Calculated properties

## CaGaN [P4/nmm], r2SCAN structure
HSE06 + Boltzmann transport with a constant relaxation time results
remark: the same calculation in r2SCAN missed its lab check on Hall coefficients for a constant mean free path; so anisotropic that a polycrystal's value can lie far from the mean
ordinary weak-field Hall coefficient at 295 K (negative if electron-like) (field along a): -10.3 ×10⁻¹⁰ m³/C
ordinary weak-field Hall coefficient at 295 K (negative if electron-like) (field along c): -0.654 ×10⁻¹⁰ m³/C
ordinary weak-field Hall coefficient at 295 K (negative if electron-like) (averaged over directions): -7.07 ×10⁻¹⁰ m³/C

## Sr-Bi compound Sr4Bi3 [I-43d], structure optimized with r2SCAN
LAK + Boltzmann transport with a constant mean free path results
remark: the same calculation in r2SCAN missed its lab check; without dispersion, so weakly bound layers or chains may lie too far apart
ordinary weak-field Hall coefficient at 295 K (negative if electron-like): 16.2 ×10⁻¹⁰ m³/C

## Ba-Au-Sn compound BaAuSn3 [I4mm], structure optimized with r2SCAN
r²SCAN with spin–orbit coupling + Boltzmann transport with a constant relaxation time results
remark: the same calculation in r2SCAN missed its lab check on Hall coefficients for a constant mean free path; so anisotropic that a polycrystal's value can lie far from the mean
ordinary weak-field Hall coefficient at 295 K (negative if electron-like) (field along a): 9.32 ×10⁻¹⁰ m³/C
ordinary weak-field Hall coefficient at 295 K (negative if electron-like) (field along c): 8.20 ×10⁻¹⁰ m³/C
ordinary weak-field Hall coefficient at 295 K (negative if electron-like) (averaged over directions): 8.95 ×10⁻¹⁰ m³/C

## hafnium dodecaboride [Fm-3m], structure optimized with r2SCAN
r²SCAN + Boltzmann transport with a constant mean free path results
remark: this method missed its lab check
ordinary weak-field Hall coefficient at 295 K (negative if electron-like): -2.28 ×10⁻¹⁰ m³/C

## Ni-Ti-In compound Ni2TiIn [Fm-3m], structure optimized with r2SCAN
HSE06 + Boltzmann transport with a constant mean free path results
remark: the same calculation in r2SCAN missed its lab check; the lattice has imaginary phonons at 295 K in one or more functionals; the mean Hall coefficient's sign depends on the scattering that is assumed
ordinary weak-field Hall coefficient at 295 K (negative if electron-like): 0.025 ×10⁻¹⁰ m³/C

## niobium silicide (Nb3Si2) [P4/mbm], structure optimized with r2SCAN
LAK + Boltzmann transport with a constant mean free path results
remark: the same calculation in r2SCAN missed its lab check
ordinary weak-field Hall coefficient at 295 K (negative if electron-like) (field along a): -1.52 ×10⁻¹⁰ m³/C
ordinary weak-field Hall coefficient at 295 K (negative if electron-like) (field along c): -4.06 ×10⁻¹⁰ m³/C
ordinary weak-field Hall coefficient at 295 K (negative if electron-like) (averaged over directions): -2.36 ×10⁻¹⁰ m³/C

## LuIr2 [Fd-3m], r2SCAN structure
LAK + Boltzmann transport with a constant mean free path results
remark: the same calculation in r2SCAN missed its lab check; the mean Hall coefficient's sign depends on the scattering that is assumed
ordinary weak-field Hall coefficient at 295 K (negative if electron-like): 3.77 ×10⁻¹⁰ m³/C

## lanthanum bismuthide [Fm-3m], structure optimized with r2SCAN
r²SCAN + Boltzmann transport with a constant relaxation time results
remark: this method missed its lab check on Hall coefficients for a constant mean free path; without dispersion, so weakly bound layers or chains may lie too far apart; its Fermi surface is small, so slight doping could change this greatly; the mean Hall coefficient's sign depends on the scattering that is assumed
ordinary weak-field Hall coefficient at 295 K (negative if electron-like): -150 ×10⁻¹⁰ m³/C